{"compound": "aqueous half-reaction [Ce(C4H4O6)(H2O)6]²⁺ + e⁻ ⇌ [Ce(C4H4O6)(H2O)6]⁺", "system": "ligand, in any protonation state: L-tartrate", "method": "PBE0-D3(BJ)/SMD//B3LYP-D4 with 12 explicit outer waters", "remark": "the method's mean absolute error on like measurements is 0.19 V", "E° vs SHE [V]": 1.63}
{"compound": "[VCl2(H2O)4]⁺(aq)/[VCl2(H2O)4](aq) half-cell", "method": "PBE0-D3(BJ)/SMD//B3LYP-D4 with no outer waters and a literature proton hydration energy", "remark": "the same calculation in ωB97M-V/SMD missed its lab check; the method's mean absolute error on like measurements is 0.38 V", "E° vs SHE [V]": 0.08}
{"compound": "aqueous half-reaction [MoOCl2(OH)2(H2O)]⁻ + H⁺ + e⁻ ⇌ [MoCl2(OH)3(H2O)]⁻", "method": "PBE0-D3(BJ)/SMD//B3LYP-D4 with 12 explicit outer waters", "remark": "the method's mean absolute error on like measurements is 0.19 V", "E° vs SHE [V]": 0.02}
{"compound": "aqueous half-reaction [Co(HO2)(H2O)5]²⁺ + e⁻ ⇌ [Co(HO2)(H2O)5]⁺", "system": "ligand, in any protonation state: peroxide", "method": "r2SCAN-D4/SMD//B3LYP-D4 with 12 explicit outer waters", "remark": "the method's mean absolute error on like measurements is 0.30 V; a ligand is largely a radical, so the oxidation state is only formal", "E° vs SHE [V]": 1.11}
{"compound": "half-reaction [SnF3(H2O)3]⁺(aq) + 2 e⁻ → [SnF3]⁻(aq) + 3 H2O", "method": "PBE0-D3(BJ)/SMD//B3LYP-D4 with no outer waters and a literature proton hydration energy", "remark": "the same calculation in ωB97M-V/SMD missed its lab check; the method's mean absolute error on like measurements is 0.38 V", "E° vs SHE [V]": 0.50}
{"compound": "the aqueous half-reaction [Ge(OH)3(H2O)2]⁺ + 2 H⁺ + 2 e⁻ ⇌ [Ge(OH)(H2O)2]⁺ + 2 H2O", "method": "PBE0-D3(BJ)/SMD//B3LYP-D4 with 12 explicit outer waters", "remark": "the method's mean absolute error on like measurements is 0.19 V", "E° vs SHE [V]": -0.22}
{"compound": "aqueous half-reaction [VF4(H2O)2]⁻ + e⁻ ⇌ [VF4(H2O)2]²⁻", "method": "r2SCAN-D4/SMD//B3LYP-D4 with 12 explicit outer waters", "remark": "the method's mean absolute error on like measurements is 0.30 V", "E° vs SHE [V]": -1.16}
{"compound": "aqueous half-reaction [SnF2(H2O)4]²⁺ + 2 e⁻ ⇌ [SnF2(H2O)] + 3 H2O", "method": "ωB97M-V/SMD//B3LYP-D4 with 12 explicit outer waters plus a DLPNO-CCSD(T) correction found without them", "remark": "the method's mean absolute error on like measurements is 0.09 V", "E° vs SHE [V]": 0.09}
{"compound": "the aqueous half-reaction [Cu(OH)2(H2O)3] + e⁻ ⇌ [Cu(OH)2]⁻ + 3 H2O", "method": "ωB97M-V/C-PCM//B3LYP-D4 with no outer waters and a literature proton hydration energy", "remark": "the same calculation in ωB97M-V/SMD missed its lab check", "E° vs SHE [V]": 0.45}
{"compound": "aqueous half-reaction [MoO3F(OH)]²⁻ + H2O + e⁻ ⇌ [MoO2F(OH)3]³⁻", "method": "PBE0-D3(BJ)/SMD//B3LYP-D4 with no outer waters and a literature proton hydration energy", "remark": "the same calculation in ωB97M-V/SMD missed its lab check; the method's mean absolute error on like measurements is 0.38 V", "E° vs SHE [V]": -2.03}
{"compound": "aqueous half-reaction [VO2(OH)2]⁻ + H2O + H⁺ + e⁻ ⇌ [VO(OH)3(H2O)]⁻", "method": "ωB97M-V/SMD//B3LYP-D4 with 12 explicit outer waters", "remark": "the method's mean absolute error on like measurements is 0.19 V", "E° vs SHE [V]": 0.64}
{"compound": "the aqueous half-reaction [Cu(H2PO4)(H2O)5]⁺ + e⁻ ⇌ [Cu(H2PO4)(H2O)3] + 2 H2O", "system": "ligand, in any protonation state: phosphate", "method": "LC-ωPBE-D3(BJ)/SMD//B3LYP-D4 with no outer waters and a literature proton hydration energy", "remark": "the same calculation in ωB97M-V/SMD missed its lab check; the method's mean absolute error on like measurements is 0.44 V", "E° vs SHE [V]": 0.55}